Lu4 O12 Zr3 (P-1, No. 2)
functional: DFT (r2SCAN)
elastic constant (C44): 90.2 GPa
elastic constant (C55): 93.0 GPa
elastic constant (C66): 99.6 GPa
elastic constant (C14): -10.5 GPa
elastic constant (C15): 3.8 GPa
elastic constant (C16): -0.9 GPa